Relaxed structures from a DFT study of the reaction NiCp(NO)* → Ni(Cp)* + NO* on Si-terminated NiSi2(111) precovered with 7.8 Cl per nm²

They can include metastable forms and reference structures, such as a clean host or a free molecule. Learned potentials proposed many of the starting structures, and made any amorphous part.

A slab (Cl9Ni36Si72), relaxed in rev-vdW-DF2 with the first 54 atoms held:
117
Lattice="11.5344 0 0 -5.7672 9.9891 0 0 0 30" pbc="T T F"
Si 0 2.22 6
Si 3.845 2.22 6
Si 7.69 2.22 6
Si -1.922 5.55 6
Si 1.922 5.55 6
Si 5.767 5.55 6
Si -3.845 8.879 6
Si 0 8.879 6
Si 3.845 8.879 6
Ni 1.922 1.11 6.785
Ni 5.767 1.11 6.785
Ni 9.612 1.11 6.785
Ni 0 4.44 6.785
Ni 3.845 4.44 6.785
Ni 7.69 4.44 6.785
Ni -1.922 7.769 6.785
Ni 1.922 7.769 6.785
Ni 5.767 7.769 6.785
Si 0 0 7.57
Si 3.845 0 7.57
Si 7.69 0 7.57
Si -1.922 3.33 7.57
Si 1.922 3.33 7.57
Si 5.767 3.33 7.57
Si -3.845 6.659 7.57
Si 0 6.659 7.57
Si 3.845 6.659 7.57
Si 1.922 1.11 9.139
Si 5.767 1.11 9.139
Si 9.612 1.11 9.139
Si 0 4.44 9.139
Si 3.845 4.44 9.139
Si 7.69 4.44 9.139
Si -1.922 7.769 9.139
Si 1.922 7.769 9.139
Si 5.767 7.769 9.139
Ni 0 0 9.924
Ni 3.845 0 9.924
Ni 7.69 0 9.924
Ni -1.922 3.33 9.924
Ni 1.922 3.33 9.924
Ni 5.767 3.33 9.924
Ni -3.845 6.659 9.924
Ni 0 6.659 9.924
Ni 3.845 6.659 9.924
Si 0 2.22 10.709
Si 3.845 2.22 10.709
Si 7.69 2.22 10.709
Si -1.922 5.55 10.709
Si 1.922 5.55 10.709
Si 5.767 5.55 10.709
Si -3.845 8.879 10.709
Si 0 8.879 10.709
Si 3.845 8.879 10.709
Si -1.89 3.32 12.294
Si 1.945 3.315 12.294
Si 5.797 3.315 12.296
Si -3.821 6.644 12.277
Si 0.018 6.641 12.296
Si 3.873 6.656 12.29
Si -5.73 9.979 12.283
Si -1.904 9.963 12.294
Si 1.951 9.974 12.314
Ni 0.035 2.206 13.034
Ni 3.862 2.197 13.036
Ni 7.729 2.219 13.049
Ni -1.905 5.542 13.037
Ni 1.944 5.534 13.036
Ni 5.789 5.537 12.995
Ni -3.82 8.849 13.048
Ni 3.9 8.873 13.047
Ni 0.005 8.846 13.062
Si 1.945 1.073 13.848
Si 5.797 1.102 13.781
Si 0.007 4.429 13.827
Si 3.878 4.428 13.823
Si 1.968 7.76 13.79
Si 9.655 1.107 13.854
Si 7.713 4.444 13.885
Si -1.915 7.742 13.926
Si 5.811 7.74 13.903
Si 5.794 5.522 15.373
Si 0.08 2.208 15.476
Si 3.909 2.217 15.488
Si 7.781 2.251 15.529
Si 2.001 5.532 15.495
Si -1.897 5.553 15.49
Si -3.791 8.815 15.478
Si 0.101 8.881 15.528
Si 3.969 8.862 15.496
Ni 5.865 1.125 16.011
Ni 2.037 7.771 16.02
Ni 1.985 1.075 16.099
Ni 9.707 1.106 16.115
Ni 0.054 4.427 16.063
Ni 3.912 4.426 16.085
Ni 7.698 4.478 16.171
Ni 5.847 7.679 16.218
Ni -1.778 7.796 16.201
Si 3.956 0.09 16.921
Si 0.183 6.622 16.927
Si 2.012 9.987 16.916
Si 1.983 3.318 16.967
Si 5.81 3.308 16.982
Si -1.872 3.352 16.994
Si 3.884 6.629 16.996
Si -5.689 9.964 16.963
Si 7.145 6.272 17.586
Cl -2.636 7.308 18.263
Cl 3.987 0.213 18.993
Cl 5.779 2.932 19.013
Cl 1.944 3.284 19.04
Cl 0.297 6.584 18.997
Cl 3.558 6.78 19.033
Cl 1.949 9.968 18.985
Cl -1.872 3.376 19.071
Cl 6.563 5.94 19.557
